First-principles data

We ran TASK on an O vacancy near the interface of amorphous Al2O3 on amorphous InGa3Zn2O8 (0.3 Å into the amorphous InGa3Zn2O8 from interface 1, at a site bonded to 1 Al + 1 Ga + 1 Zn) (remark: one site in one model; shallow levels aren't counted; includes a wider rearrangement of the stack; a lower structure may be missing) and found that its stable charge state q at E_F = E_V (amorphous InGa3Zn2O8) is 2 e and its stable charge state at the CBM of amorphous InGa3Zn2O8 is 0.00 e.

When an O vacancy with added S near the interface of amorphous HfO2 on amorphous InGa3Zn2O8 (0.7 Å into the amorphous InGa3Zn2O8 from interface 1) is calculated with TASK (remark: one site in one model; shallow levels aren't counted; includes a wider rearrangement of the stack; its depth differs with its charge), the stable charge state q at E_F = E_V (amorphous InGa3Zn2O8) is 4 e and the stable charge state at the CBM of amorphous InGa3Zn2O8 is 0.00 e.